Simulation summary

compound; symmetry; case; method; result
CMg8N4O7TaTi3; P3m1; -; DFT-r2SCAN; "energy above competing phases 16 meV/atom; cohesive energy 5.80 eV/atom"
Be2GeO4; I-42m; -; DFT-r2SCAN; "shear modulus 88 GPa; Young's modulus 219 GPa"
Zn3Ga4N6; Pnnm; -; DFT-r2SCAN; volume 13.1 Å³/atom
Sc2Si2Se; P-6m2; -; DFT-r2SCAN; bulk modulus 97 GPa
elpasolite Cs2NaBiF6; Fm-3m; -; DFT-r2SCAN; magnetic moment 0.00 μB/atom
PSeSn2(10-17) surface; R-3m; -; DFT-r2SCAN; surface energy 0.29 J/m2
Hf2Ru3Sb2; R3m; -; HSE06 with spin-orbit coupling; "overall share of the valence edge's spins on one axis in HSE06 50 %; spin splitting at the conduction edge in HSE06 13 meV; valley splitting of the valence edge in HSE06 0.000 meV; excess of the least direct gap over the band gap with spin-orbit coupling in HSE06 0.12 eV"
Heusler Co2SnZr; Fm-3m; double counting: fixed, bands: r2scan, kelvin: 600; r2SCAN+DMFT at 600 K with a fixed double counting; "resistivity's change with a tenth of the assumed scattering rate 26 %; paramagnet's electronic thermal conductivity at 600 K by DMFT 6.7 W/(m K)"